Computed values

formula  symmetry  theory  result
monoclinic In4Ag2Ba3  C2/m  DFT-r2SCAN  unscreened Drude plasma frequency ħω_p 2.41 eV; lowest of the three principal unscreened plasma energies 1.93 eV; lowest plasmon energy 9.43 eV; plasmonic quality factor −ε_1/ε_2 at 633 nm 0.31; solar-weighted absorptance of an optically thick sample 43 %; light transmittance τ_v of a 10 nm layer 34 %
tetragonal SnAlMg2  I4/mmm  DFT-r2SCAN  unscreened Drude plasma frequency ħω_p 8.83 eV; lowest of the three principal unscreened plasma energies 7.83 eV; lowest plasmon energy 13.21 eV; plasmonic quality factor −ε_1/ε_2 at 633 nm 0.82; solar-weighted absorptance of an optically thick sample 21 %; light transmittance τ_v of a 10 nm layer 13 %
SrPd5Si2  Immm  DFT-r2SCAN  unscreened Drude plasma frequency ħω_p 4.25 eV; lowest of the three principal unscreened plasma energies 3.22 eV; lowest plasmon energy 14.42 eV; plasmonic quality factor −ε_1/ε_2 at 633 nm 0.26; solar-weighted absorptance of an optically thick sample 39 %; light transmittance τ_v of a 10 nm layer 28 %
rhombohedral PtIr3Rh3  R-3  DFT-r2SCAN  unscreened Drude plasma frequency ħω_p 6.40 eV; lowest of the three principal unscreened plasma energies 6.31 eV; plasmonic quality factor −ε_1/ε_2 at 633 nm 0.92; solar-weighted absorptance of an optically thick sample 18 %; light transmittance τ_v of a 10 nm layer 10 %; width of the energy range where the principal components of Re ε differ in sign 0.00 eV
trigonal Sn2Se3  P-3m1  r2SCAN+rVV10  unscreened Drude plasma frequency ħω_p 2.90 eV; lowest of the three principal unscreened plasma energies 2.54 eV; lowest plasmon energy 1.38 eV; transparency window width above the plasmon energy 0.47 eV; solar-weighted absorptance of an optically thick sample 58 %; light transmittance τ_v of a 10 nm layer 42 %
tetragonal ordered ZnGa0.5Al4.5  P4/mmm  DFT-r2SCAN  unscreened Drude plasma frequency ħω_p 11.05 eV; lowest of the three principal unscreened plasma energies 10.80 eV; lowest plasmon energy 15.48 eV; plasmonic quality factor −ε_1/ε_2 at 633 nm 1.2; solar-weighted absorptance of an optically thick sample 10 %; light transmittance τ_v of a 10 nm layer 7 %
tetragonal Pt3ZrLa2Si4  P-4m2  DFT-r2SCAN  unscreened Drude plasma frequency ħω_p 3.19 eV; lowest of the three principal unscreened plasma energies 1.29 eV; lowest plasmon energy 15.85 eV; solar-weighted absorptance of an optically thick sample 47 %; light transmittance τ_v of a 10 nm layer 25 %; width of the energy range where the principal components of Re ε differ in sign 0.00 eV
rhombohedral Pd2MgBa  R-3m  DFT-r2SCAN  unscreened Drude plasma frequency ħω_p 4.21 eV; lowest of the three principal unscreened plasma energies 2.98 eV; lowest plasmon energy 6.13 eV; solar-weighted absorptance of an optically thick sample 45 %; light transmittance τ_v of a 10 nm layer 44 %; width of the energy range where the principal components of Re ε differ in sign 0.00 eV
tetragonal Sn4Pd15Sb  P4/mmm  DFT-r2SCAN  unscreened Drude plasma frequency ħω_p 2.33 eV; lowest of the three principal unscreened plasma energies 1.91 eV; lowest plasmon energy 21.23 eV; plasmonic quality factor −ε_1/ε_2 at 633 nm 0.29; solar-weighted absorptance of an optically thick sample 35 %; light transmittance τ_v of a 10 nm layer 15 %
hexagonal AuY2C  P6_3/mmc  DFT-r2SCAN  unscreened Drude plasma frequency ħω_p 2.71 eV; lowest of the three principal unscreened plasma energies 2.19 eV; lowest plasmon energy 1.13 eV; transparency window width above the plasmon energy 0.00 eV; solar-weighted absorptance of an optically thick sample 53 %; light transmittance τ_v of a 10 nm layer 23 %
rhombohedral Al2Zn15Y2  R-3m  DFT-r2SCAN  unscreened Drude plasma frequency ħω_p 4.31 eV; lowest of the three principal unscreened plasma energies 4.05 eV; lowest plasmon energy 13.04 eV; solar-weighted absorptance of an optically thick sample 35 %; light transmittance τ_v of a 10 nm layer 10 %; width of the energy range where the principal components of Re ε differ in sign 0.00 eV
orthorhombic In4Au3Ca2Si2  Cmmm  DFT-r2SCAN  unscreened Drude plasma frequency ħω_p 5.39 eV; lowest of the three principal unscreened plasma energies 4.10 eV; lowest plasmon energy 11.31 eV; plasmonic quality factor −ε_1/ε_2 at 633 nm 0.21; solar-weighted absorptance of an optically thick sample 35 %; light transmittance τ_v of a 10 nm layer 25 %
tetragonal Ni2Y5Te  I4/mcm  DFT-r2SCAN  unscreened Drude plasma frequency ħω_p 2.08 eV; lowest plasmon energy 13.67 eV; plasmonic quality factor −ε_1/ε_2 at 633 nm 0.02; solar-weighted absorptance of an optically thick sample 45 %; light transmittance τ_v of a 10 nm layer 30 %; width of the energy range where the principal components of Re ε differ in sign 0.00 eV
orthorhombic Ga2Pd5La  Immm  DFT-r2SCAN  unscreened Drude plasma frequency ħω_p 4.31 eV; lowest of the three principal unscreened plasma energies 3.54 eV; lowest plasmon energy 22.27 eV; plasmonic quality factor −ε_1/ε_2 at 633 nm 0.06; solar-weighted absorptance of an optically thick sample 40 %; light transmittance τ_v of a 10 nm layer 20 %
tetragonal BiAu5Mg4  P4/mmm  DFT-r2SCAN  unscreened Drude plasma frequency ħω_p 6.40 eV; lowest of the three principal unscreened plasma energies 5.22 eV; lowest plasmon energy 9.35 eV; plasmonic quality factor −ε_1/ε_2 at 633 nm 1.3; solar-weighted absorptance of an optically thick sample 20 %; light transmittance τ_v of a 10 nm layer 21 %
monoclinic Ga2Ag4Mg3  C2/m  DFT-r2SCAN  unscreened Drude plasma frequency ħω_p 6.60 eV; lowest of the three principal unscreened plasma energies 6.09 eV; lowest plasmon energy 10.49 eV; plasmonic quality factor −ε_1/ε_2 at 633 nm 0.76; solar-weighted absorptance of an optically thick sample 23 %; light transmittance τ_v of a 10 nm layer 19 %
monoclinic HfY5P6  C2/m  DFT-r2SCAN  unscreened Drude plasma frequency ħω_p 3.44 eV; lowest of the three principal unscreened plasma energies 3.33 eV; lowest plasmon energy 0.96 eV; transparency window width above the plasmon energy 0.18 eV; solar-weighted absorptance of an optically thick sample 62 %; light transmittance τ_v of a 10 nm layer 37 %
Fe2RuGe  F-43m  DFT-r2SCAN  unscreened Drude plasma frequency ħω_p 4.92 eV; lowest plasmon energy 9.00 eV; plasmonic quality factor −ε_1/ε_2 at 633 nm 0.12; solar-weighted absorptance of an optically thick sample 43 %; light transmittance τ_v of a 10 nm layer 18 %; absorptive part ε_2 of the interband dielectric function averaged from 800 to 2500 nm 21
rhombohedral Y8As4PSe3  R-3m  DFT-r2SCAN  unscreened Drude plasma frequency ħω_p 4.44 eV; lowest plasmon energy 1.46 eV; transparency window width above the plasmon energy 0.35 eV; solar-weighted absorptance of an optically thick sample 58 %; light transmittance τ_v of a 10 nm layer 63 %; width of the energy range where the principal components of Re ε differ in sign 0.00 eV
orthorhombic IrRuFeV  Pmmm  DFT-r2SCAN  unscreened Drude plasma frequency ħω_p 4.48 eV; lowest of the three principal unscreened plasma energies 3.99 eV; solar-weighted absorptance of an optically thick sample 33 %; light transmittance τ_v of a 10 nm layer 9 %; width of the energy range where the principal components of Re ε differ in sign 0.00 eV; absorptive part ε_2 of the interband dielectric function averaged from 800 to 2500 nm 57
AuSbSe  Cm  r2SCAN+rVV10  unscreened Drude plasma frequency ħω_p 3.42 eV; lowest of the three principal unscreened plasma energies 2.69 eV; lowest plasmon energy 11.26 eV; solar-weighted absorptance of an optically thick sample 45 %; light transmittance τ_v of a 10 nm layer 20 %; width of the energy range where the principal components of Re ε differ in sign 0.00 eV
tetragonal Ga6PtSr  P4/mmm  DFT-r2SCAN  unscreened Drude plasma frequency ħω_p 5.38 eV; lowest of the three principal unscreened plasma energies 3.65 eV; lowest plasmon energy 13.68 eV; plasmonic quality factor −ε_1/ε_2 at 633 nm 0.27; solar-weighted absorptance of an optically thick sample 36 %; light transmittance τ_v of a 10 nm layer 25 %
Mg3Cu4Ga4  Immm  DFT-r2SCAN  unscreened Drude plasma frequency ħω_p 6.16 eV; lowest of the three principal unscreened plasma energies 5.15 eV; lowest plasmon energy 13.59 eV; plasmonic quality factor −ε_1/ε_2 at 633 nm 0.92; solar-weighted absorptance of an optically thick sample 25 %; light transmittance τ_v of a 10 nm layer 19 %
tetragonal BiAu4Pd4  I4/mmm  DFT-r2SCAN  unscreened Drude plasma frequency ħω_p 4.42 eV; lowest of the three principal unscreened plasma energies 4.13 eV; plasmonic quality factor −ε_1/ε_2 at 633 nm 0.46; solar-weighted absorptance of an optically thick sample 34 %; light transmittance τ_v of a 10 nm layer 26 %; width of the energy range where the principal components of Re ε differ in sign 0.00 eV